DFT results

RPBE gives F at the (21-31) twin boundary in hcp Ru (one solute atom per 0.93 nm²) (remark: only its sign in r2SCAN was checked against measurements) a ΔW_sep per solute atom (Rice-Wang), solute at the most stable site of either fracture surface, negative for embrittlement of -3.55 eV.
HSE predicts that an interstitial tungsten atom in bixbyite scandium oxide (remark: a lower state may be missing; a further charge may be stable; this method missed its lab check) has a maximum stable charge state of 6 e and a lowest stable charge state of 0.00 e.
r²SCAN gives an O atom (bonded to 3 Ga; 2.55 Å from the defect) at an O vacancy (charge 0; the missing O was bonded to 4 Ga; nearest metals Ga at 2.0 Å, Ga at 2.1 Å, Ga at 2.3 Å, Ga at 2.3 Å and Ga at 3.1 Å) in amorphous Ga2O3 (remark: such values missed their lab check; a learned potential made the glass) a ¹⁷O NMR quadrupolar coupling parameter C_Q of 4.39 MHz and an EFG asymmetry parameter η of 0.39.
ωB97M-V/C-PCM//B3LYP-D4 gives the reaction Si(NH2)3(OSiH3) + H2O2 → Si(NH2)3(OOH) + SiH3(OH) in aqueous solution (undissociated species, c = 1 mol/L, pure H2O as implicit solvent only) (remark: checked against only a few measurements) a Gibbs free energy change for the reaction at 25 °C of 22.0 kJ mol⁻¹.